First-principles data

According to HSE06 hybrid DFT, K6Be4O(CO3)6 [R-3] has a theoretical band gap of 6.7 eV. According to PBEsol+DMFT at 600 K with a fixed double counting, paramagnetic, tetragonal Fe2CoGa5 [P4/mmm] (double counting: fixed, bands: pbesol, kelvin: 600) has a paramagnet's gap by DMFT of 0.0 eV, a mass enhancement by DMFT of 2.42, an electronic heat capacity coefficient γ by DMFT, per formula unit of 51.7 mJ/(mol K²), a paramagnet's largest lasting local moment along one axis by DMFT of 1.14 μB and a largest instantaneous local moment along one axis by DMFT of 2.02 μB. According to r2SCAN meta-GGA, orthorhombic Co3SnSi [Amm2] has a density of 7.31 g/cm³, an energy above competing phases of 160 meV/atom, a cohesive energy of 4.45 eV/atom and a states at Fermi level of 0.46 per eV per atom. At the r2SCAN meta-GGA level, trigonal Tl2WO6 (01-11) [P321] shows a surface energy of 0.8 J/m².